single Si atom on freestanding graphene with a pore formed by removing one C₆ ring and replacing the 6 edge atoms with O by RPBE-D3(0) on r²SCAN+rVV10 geometries (remark: barely checked against measurements; bonds of the sheet break open) -> energy relative to an adatom on the pristine sheet (at its deepest site) -2.06 eV